Calculated properties

When V₃Mn₃Sn₂ (Pm, monoclinic) is calculated with MACE-MPA-0 (machine-learned potential) (remark: without LO-TO splitting), the highest optical phonon frequency at Γ is 239 cm-1.

We ran PET-MAD-S 1.6 (machine-learned potential) on Ag₂CuSn (Pmm2, orthorhombic) (remark: without LO-TO splitting) and found that its highest optical phonon frequency at Γ is 174 cm-1.

When Sr₂ZrSnO₆ (Amm2, orthorhombic) is calculated with MACE-MPA-0 (machine-learned potential) (remark: without LO-TO splitting), the highest optical phonon frequency at Γ is 735 cm-1.

When SrSnTi₂O₆ (P4mm, tetragonal) is calculated with PBEsol (remark: without LO-TO splitting), the highest optical phonon frequency at Γ is 798 cm-1.

When Ti2AlC MAX phase (P63/mmc) (at 3 GPa) is calculated with PBE (remark: without LO-TO splitting), the highest optical phonon frequency at Γ is 654 cm-1.

We ran PET-OMAD-S+D3(BJ) (machine-learned potential) on YSc₃InN₅ (Cm, monoclinic) (remark: without LO-TO splitting) and found that its highest optical phonon frequency at Γ is 617 cm-1.

We ran MACE-MPA-0+D3(BJ) (machine-learned potential) on 1T-SnSe₂ (-0.75% [0001] uniaxial strain) (remark: without LO-TO splitting) and found that its highest optical phonon frequency at Γ is 212 cm-1.

We ran PET-OMat-S+D3(BJ) (machine-learned potential) on Cd₂PI (R3m, rhombohedral) (under biaxial strain of +1.5% in the (0001) plane, other dimensions fixed) (remark: without LO-TO splitting) and found that its highest optical phonon frequency at Γ is 296 cm-1.

When PbZnSSe (P3m1, trigonal) is calculated with PBE+U (remark: without LO-TO splitting), the highest optical phonon frequency at Γ is 266 cm-1.

We ran PET-MAD-S 1.6+D3(BJ) (machine-learned potential) on InGaSe₂ (R3m, rhombohedral) (under biaxial strain of +1% in the (0001) plane) (remark: without LO-TO splitting) and found that its highest optical phonon frequency at Γ is 264 cm-1.

We ran PET-MAD-S 1.6 (machine-learned potential) on HgZnS₂ (P3m1, trigonal) (-1.6% [0001] uniaxial strain) (remark: without LO-TO splitting) and found that its highest optical phonon frequency at Γ is 329 cm-1.

We ran LDA on Be₂BiI (P3m1, trigonal) (remark: doubtful; without LO-TO splitting) and found that its highest optical phonon frequency at Γ is 608 cm-1.